Crystal, Space group, Case, Method, Quadrupole coupling eQVzz/h of ¹⁴N [MHz], Net spin on the atom (in its Voronoi cell) [electrons]
beta-Si3N4, P63/m, "Mg on Si's site, charge -1, spin 1/2, about Cs symmetry, nucleus: N with 3 Si at 1.74 to 1.77 Å, 2.85 Å from the atom with the most spin, mean of 2 alike", r2SCAN on HSE06 geometries, -1.46, 0.090